First-principles data

DFT-PBE predicts that a sheet of NbWS4 (+1% biaxial strain in its plane) has a work function of 5.93 eV.
DFT-PBE gives a two-dimensional crystal of TaHf2S2Se4 (biaxially strained in plane by -0.75%) a work function of 5.03 eV.
revPBE gives a two-dimensional crystal of platinum telluride Pt3Te2 (biaxially strained in plane by +2%) a work function of 3.98 eV.
DFT-r2SCAN predicts that a two-dimensional crystal of tantalum tungsten molybdenum selenide TaWMo2Se8 has a work function of 5.54 eV.
optB88-vdW predicts that a sheet of ZrMoS4 has a work function of 6.24 eV.
DFT-HSE06 predicts that a two-dimensional crystal of zirconium tin selenide ZrSnSe4 (in the ZrSnS4 lattice) (remark: doubtful: this k-mesh is coarse for a metal) has a work function of 5.83 eV.
DFT-r2SCAN gives a sheet of ZrTe2 (remark: doubtful) a work function of 4.92 eV.
DFT-PBEsol predicts that a two-dimensional crystal of InAlSeTe2 (in the SbInSeTe2 lattice) (remark: doubtful) has a work function of 5.63 eV.